When As3Se4 (C2/m) is calculated with r2SCAN+rVV10, the crystal density is 5.54 g/cm^3, the ΔE vs. competing phases is 123 meV/atom, the cohesive energy (E_coh) is 2.86 eV per atom and the density of states at the Fermi energy is 0.23 per eV per atom.
When the (001) facet of K₂TiO₃ (potassium titanium oxide) (#63) is calculated with r2SCAN, the γ_surf is 0.63 J/m^2.
We ran r2SCAN on Fe₄AlSi₃ (iron aluminum silicide) (#123) and found that its lowest antisite pair formation energy is -0.01 eV.
We ran r2SCAN on the L12 Pd₃Sn(221) surface (#221) and found that its vacuum work function is 4.53 eV.
We ran the study of adsorption in BEEF-vdW (on RPBE's structures) on the (111) facet of Pt₂NiGe (platinum nickel germanide) (#69) and found that its BEEF-vdW ensemble spread of the O* binding energy is 0.32 eV, its Bayesian error estimate for the CO adsorption energy (BEEF-vdW) is 0.18 eV and its BEEF-vdW error estimate for the adsorption energy of O relative to that of CO is 0.41 eV.
When the (100) surface of Pd5S8 (F-43m) is calculated with r2SCAN, the vacuum work function is 5.49 eV.
We ran r2SCAN on the thiospinel CuCr₂S₄(210) surface and found that its γ_surf is 0.93 J/m^2.
We ran r2SCAN on the (100) facet of Ti₆InBi intermetallic (#38) and found that its γ_surf is 1.44 J/m^2.
We ran r2SCAN on the tetragonal WSi₂(101) surface (#139) and found that its vacuum work function is 5.13 eV. Measurements on WSi2 (I4/mmm) find a work function of 4.62 eV.
We ran r2SCAN+U+rVV10 on MgAl2O4 spinel (Fd-3m) and found that its formation energy is -3.33 eV per atom. Measurements on it find a formation enthalpy of -2300.3 kJ/mol, or -3.4059 eV/atom (spinel, 298 K).
We ran r2SCAN on HoRuGe (holmium ruthenium germanide) (#62) and found that its formation energy is -0.79 eV per atom.
When the (110) facet of Pt₃Ge (platinum germanide) (#12) is calculated with BEEF-vdW, on RPBE's structures, the BEEF-vdW adsorption energy of CO is -1.58 eV.
When Sr₃WO₆ (strontium tungsten oxide) (#148) is calculated with r2SCAN+rVV10, the volume per atom is 14.8 A^3/atom.
When ordered Mg₀.₅Hg₀.₅Te (#160) is calculated with the study of doping limits (r2SCAN+rVV10, against HSE06's band edges), the p-type Fermi level limit above Ev is 0.04 eV.
When Sc₂RuHg intermetallic (#123) is calculated with r2SCAN, the bulk modulus is 108 GPa.
We ran vdW-DF3-opt2 on La₂PBr₂ (#164) and found that its formation energy is -1.86 eV per atom.